Crystal; System; Functional; Remark; Result
a-HfO2/a-InGa3Zn2O8 interface with a nearby oxygen vacancy; d_int = 0.2 Å (in a-HfO2, from interface #1); r2SCAN; "one site in one model; one charge is only metastable; includes a wider rearrangement of the stack; a lower structure may be missing; the same calculation in HSE06 missed its lab check"; transition level above valence band of amorphous InGa3Zn2O8 (+2/0) 2.97 eV
H_i point defect near the interface of a-Al2O3 on a-InGa3Zn2O8; 5.5 Å from interface 2 in a-InGa3Zn2O8, bonded to 1 O for q = +1 and to 2 Ga for q = -1; HISS; "one site in one model; one charge is only metastable; the same calculation in HSE06 missed its lab check"; transition level above valence band of amorphous InGa3Zn2O8 (+1/0) 6.33 eV